At the r2SCAN+rVV10//PBE0-D3(BJ) level, the gas-phase reaction SiH3OCH(CH3)2 → CH3C(CH3)O + SiH4 (remark: the same calculation in ωB97M-V missed its lab check on main-group barriers) shows an enthalpy barrier at 298 K for one step of 262.6 kJ mol⁻¹.
According to RPBE//r2SCAN+rVV10, the reaction O(surface) + 1/2 S2(g) → S(surface) + 1/2 O2(g) on initially bare anatase TiO2(101), after replacing 1.7 O per nm² by S (surface area of 1.16 nm² per cell) (remark: not checked against measurements) has a ΔEr averaged over coverage from 0 to this value of 1.98 eV.
At the ωB97M-V//ωB97X-D3(BJ) level, the gas-phase dissociative electron attachment e⁻ + CH2tBu → tBu + CH2⁻ (parent molecule: neopentyl radical) (remark: not checked against measurements) shows a thermochemical reaction threshold ΔE(0 K) of 3.37 eV.
At the ωB97M-V//ωB97X-D3(BJ) level, the gas-phase dissociation RuCp(CO)2⁻ → Ru(CO)2 + Cp⁻ (remark: not checked against measurements) shows an E_diss at 0 K of 4.10 eV.